First-principles data

1. Au2RbSb2Sc (P-3m1): r2SCAN+rVV10 shortest Au–Sb bond length 2.71 Å, shortest Sc–Au bond length 2.96 Å, shortest Rb–Sb bond length 3.67 Å
2. VOF (vanadium(III) oxyfluoride) (P21/c): r2SCAN+U mean atoms-in-molecules (AIM) basin volume for V 8.2 Å^3, mean atoms-in-molecules (AIM) basin volume for O 12.5 Å^3, mean atoms-in-molecules (AIM) basin volume for F 12.2 Å^3
3. V3GeC (Cmcm): r2SCAN worst-axis ρ_0λ 24.6 ×10⁻¹⁶ Ω m²
4. Al8MoRh2 (Immm): r2SCAN volume dependence of the magnetic moment, ∂ln m/∂ln V 0.78, incompressibility K 147 GPa
5. Ba3In9Sn2 (Immm): r2SCAN reflectance at 450 nm 63 %, reflectance at 550 nm 62 %, reflectance at 633 nm 62 %, reflectance at 650 nm 62 %
6. Ba2BiMgSe5 (Cmc21): r2SCAN+rVV10 V/N 30 Å3/atom
7. Br5GaH2 (P1): r2SCAN+rVV10 E above hull 13 meV atom⁻¹, cohesive energy per atom 2.46 eV/atom, calculated density 3.68 g/cm^3
8. GePtPu (Imm2): r2SCAN shortest Pt–Ge bond length 2.56 Å, shortest Pu–Pt bond length 3.02 Å, shortest Pu–Ge bond length 3.04 Å
9. Hf2Se3 (C2/c): r2SCAN Drude plasma energy ħΩ_p 4.22 eV, √⟨v_F²⟩ 6.12 ×10⁵ m/s, bulk resistivity × electron mean free path 18.0 ×10⁻¹⁶ Ω m², minimum plasma frequency 2.57 eV, largest principal plasma frequency 5.34 eV, electrical resistivity times electron mean free path (ρ·λ) for transport along the best axis 11.6 ×10⁻¹⁶ Ω m²
10. Mn5Rh6Sb (Immm): r2SCAN formation energy per atom -0.5 eV/atom
11. Y3Pd4In7 (C2/m): r2SCAN interband part of Im ε(ω) at a photon energy of 3 eV 9.8, interband part of Im ε(ω) at a photon energy of 5 eV 6.5
12. RuZn (P4/nmm): r2SCAN average Ru Bader charge -0.16 e, average Zn Bader charge 0.16 e
13. BMnO4Pb (Pnma): r2SCAN+U conduction-band effective mass 1.30 m_0
14. Cl7CsGe2Rb2 (C2/m): r2SCAN+rVV10 number of electrons in occupied 5p states per Cs atom 6.0, centroid of the occupied Cs 5p PDOS (E_VBM = 0) -8.30 eV, number of electrons in occupied 4p states per Rb atom 6.0, centroid of the occupied Rb 4p PDOS (E_VBM = 0) -11.05 eV, number of electrons in occupied 4s states per Ge atom 1.9, centroid of the occupied Ge 4s PDOS (E_VBM = 0) -6.62 eV
15. As2Au2Ba (P21/m): r2SCAN average Ba Bader charge 1.37 e, average Au Bader charge -0.44 e, average As Bader charge -0.24 e
16. CoO6TeW (P21212): r2SCAN+U+rVV10 number of electrons in occupied 3d states per Co atom 7.2, centroid of the occupied Co 3d PDOS (E_VBM = 0) -2.42 eV, number of electrons in occupied 5d states per W atom 3.1, centroid of the occupied W 5d PDOS (E_VBM = 0) -4.43 eV, number of electrons in occupied 5s states per Te atom 1.4, centroid of the occupied Te 5s PDOS (E_VBM = 0) -8.11 eV
17. CeLiS4Y (Imma): HSE06 calculated minimum vertical gap between the valence and conduction bands 2.32 eV, bandgap calculated with spin–orbit coupling (SOC) 2.20 eV
18. AlNiO4Sc (Imma): r2SCAN+U B/G ratio 2.06, compressional wave velocity 8.64 km/s, v_t 4.69 km/s, v_m 5.23 km/s, T_Debye 713 K, minimum lattice thermal conductivity κ_min 2.1 W/m·K
19. AgCsPSe3 (P21/c): r2SCAN+rVV10 phosphorus electric field gradient (V_zz) -0.24 ×10²¹ V/m², η of the EFG at P 0.60
20. C7H11KO9S (P-1): r2SCAN+rVV10 abs(C_Q) for S 3.25 MHz, highest NQR transition frequency for S 1.84 MHz
21. C7H14ClNS2Sn (P-1): r2SCAN+rVV10 splitting of the top two valence bands 0.01 eV
22. CoNiPt2 (P4/mmm): r2SCAN real part of the dielectric function at 633 nm -5.9, imaginary part of the dielectric constant at a wavelength of 633 nm 29
23. F11Hf2La (Ibam): r2SCAN mean atoms-in-molecules (AIM) basin volume for La 17.7 Å^3, mean atoms-in-molecules (AIM) basin volume for Hf 9.6 Å^3, mean atoms-in-molecules (AIM) basin volume for F 15.0 Å^3
24. Na3Ca2EuBiSb2 (Amm2): r2SCAN+rVV10 abs(C_Q) for Eu 229 MHz, highest NQR transition frequency for Eu 68.7 MHz, bismuth electric field gradient (V_zz) -28.8 ×10²¹ V/m², η of the EFG at Bi 0.17, abs(C_Q) for Bi 294 MHz, highest NQR transition frequency for Bi 48.9 MHz